r²SCAN+rVV10 run on Cu(111)/wurtzite-type BeO(10−10) interface finished: spacing = 2.31 Å
r²SCAN+rVV10 with HSE06 band edges run on film of fcc Ag(110) on sillenite Bi12SiO20(110) (remark: this method failed a lab check: a barrier's change between two metals on one substrate) finished: electron barrier = 0.717 eV, hole barrier = 2.65 eV